Computed values

[r2SCAN+rVV10] amorphous SiO2 with 4.1 OH/nm², reaction O-[C3H9Si]* + WCl5 → O-WCl4* + [C3H9Si]Cl at a full inhibitor layer of (dimethylamino)trimethylsilane (bound by SiMe3(NMe2) + H* → SiC3H9* + C2H7N; 2.8 per nm²), 1.45 nm² surface unit cell (remark: one patch of a glass that a learned potential made; the slab has a lower form): d_TS(Si–Cl), reacting atoms = 2.76 Å, d_TS(W–O), reacting atoms = 2.02 Å, d_TS(Si–O), reacting atoms = 2.41 Å, d_TS(W–Cl), reacting atoms = 2.42 Å